## ZnLi<sub>3</sub>NaTeO<sub>6</sub> [C2]
r2SCAN meta-GGA results
distance to the next valence band: 0.01 eV

## C10H10N2NaO4ReS2 [P-1]
r²SCAN+rVV10 results
distance to the next valence band: 0.00 eV

## ZnMg<sub>3</sub>S<sub>4</sub> [P-43m]
r2SCAN meta-GGA results
distance to the next valence band: 0.00 eV

## C<sub>24</sub>H<sub>12</sub>Br<sub>2</sub>O<sub>6</sub> [P-1]
r²SCAN+rVV10 results
distance to the next valence band: 0.04 eV

## Au<sub>4</sub>SiP<sub>8</sub> [I4<sub>1</sub>/a]
r2SCAN meta-GGA results
distance to the next valence band: 0.06 eV

## BiPr<sub>3</sub>O<sub>7</sub> [Cmcm]
r2SCAN meta-GGA results
distance to the next valence band: 0.00 eV

## NaCdGaF6 [P-31c]
r2SCAN meta-GGA results
distance to the next valence band: 0.00 eV

## Ca2TaN3 [Cmc21]
r2SCAN meta-GGA results
distance to the next valence band: 0.11 eV

## PbTlRbO<sub>3</sub> [P2<sub>1</sub>/m]
r2SCAN meta-GGA results
distance to the next valence band: 0.06 eV

## MgYCsS<sub>3</sub> [Cmcm]
r²SCAN+rVV10 results
distance to the next valence band: 0.00 eV

## ZrNa<sub>2</sub>SiO<sub>5</sub> [P2<sub>1</sub>/c]
r2SCAN meta-GGA results
distance to the next valence band: 0.00 eV

## PdFr<sub>2</sub>C<sub>2</sub> [P-3m1]
r2SCAN meta-GGA results
distance to the next valence band: 0.00 eV

## Ge3Sb2O9 [P63/m]
r²SCAN+rVV10 results
distance to the next valence band: 0.40 eV

## KTl5Cl6 [C2/m]
r²SCAN+rVV10 results
distance to the next valence band: 0.31 eV

## CsYB<sub>4</sub>H<sub>16</sub> [I4<sub>1</sub>/a]
r2SCAN meta-GGA results
distance to the next valence band: 0.00 eV

## InBiSr<sub>2</sub>Te<sub>5</sub> [Cmc2<sub>1</sub>]
r²SCAN+rVV10 results
distance to the next valence band: 0.15 eV